DFT (r2SCAN) run on Hg3MgS2Te2 in #160, +2% biaxial strain parallel to (0001) finished: softest optical mode frequency at q = 0 (negative if unstable) = 16.52 cm⁻¹
DFT (LDA) run on CuMg4Rh in #123 finished: mean atomic volume = 16.4 Å³ per atom
PET-OMat-S (machine-learned potential) run on Mo4NbZr in #164, constrained to the WNbMo4 lattice (remark: without LO-TO splitting) finished: top zone-centre optical mode = 284 cm⁻¹
SCAN run on lithium hexafluorotitanate (Li2TiF6) in #225 finished: strong-absorption edge at α = 10 × 10⁴ cm⁻¹ = 5.614 eV, reflectance (589 nm) = 5.200 %, n(589 nm) = 1.591, k at 589 nm = 0.000, n(193 nm) = 1.750, k at 193 nm = 0.827
PET-OMAD-S (machine-learned potential) run on SnCSi6 in P-42m finished: elastic stiffness constant C44 = 50.90 GPa, ν_H = 0.303, theoretical Vickers hardness (H_v, empirical model) = 6.511 GPa, v_L (polycrystal) = 6.741 km s⁻¹, shear sound speed (polycrystalline) = 3.586 km s⁻¹, Debye characteristic temperature from elastic data = 450.8 K
PET-OMat-S (machine-learned potential) run on V2Se5 in C2/c finished: Debye characteristic temperature from elastic data = 250.7 K
DFT (PBEsol) run on Au3InPd2 in #187, constrained to the Au3Ag2In lattice finished: calculated band-gap energy = 0.00 eV
DFT (PBEsol) run on Cd2Mg2S3Se in #1 finished: incompressibility = 49 GPa
DFT (PBEsol) run on In2Pt3Zr2 in #166 finished: density of states within about 0.2 eV of the Fermi energy = 0.589 states/eV per atom, elastic stiffness constant C11 = 172.0 GPa, elastic stiffness constant C12 = 154.4 GPa, elastic stiffness constant C13 = 95.59 GPa, elastic stiffness constant C33 = 157.9 GPa, elastic stiffness constant C44 = 16.31 GPa
DFT (r2SCAN) run on Sn2Ta3SbO12 in P1 finished: average distance d_avg from Ta to the 6 nearest atoms = 2.007 angstrom
DFT (LDA) run on TiVC in I-42d finished: formation energy from the elements = -0.60 eV per atom
evGW0@r²SCAN run on rutile magnesium fluoride, Pnnm starting model finished: calculated band-gap energy = 12.38 eV; vs expt.: band gap = 12.0 eV
DFT (PBEsol) run on In2N4ScY in #10, +2.4% biaxial strain parallel to (001) finished: strain energy = 16.58 meV per atom, mean in-plane normal stress in the tension-positive convention = 8.694 GPa
DFT (r2SCAN) run on GeMg2Sb4Si in #82 finished: conduction-band effective mass = 0.38 mₑ
r²SCAN+D3(BJ) run on BiIn3Se6 in #6 (remark: doubtful) finished: directional harmonic mean hole mass ⟨1/m_h*⟩⁻¹ = 0.556 mₑ
DFT (r2SCAN) run on Al2CaCu4 in #139, constrained to the CaMg2Cu4 lattice finished: intrinsic resistivity at 300 K = 16.9 μΩ·cm
vdW-DF-C09 run on Al2Pd3 in #139 finished: density of states within about 0.2 eV of the Fermi energy = 0.315 states/eV per atom
HISS run on beta-ZrSi in Cmcm, +2.4% uniaxial strain along [010], other dimensions held (remark: without LO-TO splitting) finished: top zone-centre optical mode = 402 cm⁻¹
DFT (r2SCAN) run on CdRh2Sn3 in #69 finished: density of states within about 0.2 eV of the Fermi energy = 0.534 states/eV per atom
PET-OMat-S (machine-learned potential) run on Cd4MgTe5 in #82 finished: Voigt–Reuss–Hill shear modulus = 12.52 GPa, Young's modulus (Voigt–Reuss–Hill average) = 33.53 GPa, elastic stiffness constant C11 = 48.27 GPa, elastic stiffness constant C12 = 26.21 GPa, elastic stiffness constant C13 = 29.80 GPa, elastic stiffness constant C33 = 44.55 GPa
DFT (r2SCAN) run on Pb3S2Se2Zn in #25 (remark: without LO-TO splitting) finished: top zone-centre optical mode = 273 cm⁻¹
DFT (PBEsol) run on Al2InP3 in #156, at 1 GPa finished: softest optical mode frequency at q = 0 (negative if unstable) = 60.63 cm⁻¹, lattice thermal conductivity (κ_xx + κ_yy + κ_zz)/3 at 300 K = 29.78 W/(m·K), phonon thermal conductivity κ_ph in the plane normal to c at 300 K = 35.57 W/(m·K), c-axis lattice thermal conductivity at 300 K = 18.19 W/(m·K), isotopically pure lattice thermal conductivity κ_pure at 300 K, averaged over x, y and z = 29.84 W/(m·K)
DFT (PBEsol) run on quaternary Heusler CoMnNiSn, -0.5% biaxial strain parallel to (001) finished: mean atomic volume = 13.1 Å³ per atom
DFT (PBEsol) run on CaGa3Rh in #107 finished: elastic stiffness constant C33 = 131.9 GPa, elastic stiffness constant C44 = 26.58 GPa, direction-averaged Drude plasma frequency = 5.717 eV, in-plane Drude plasma frequency = 5.890 eV, intraband plasma energy for polarisation parallel to the c axis = 5.354 eV, orientation-averaged ρλ product = 10.43 10⁻¹⁶ Ω m²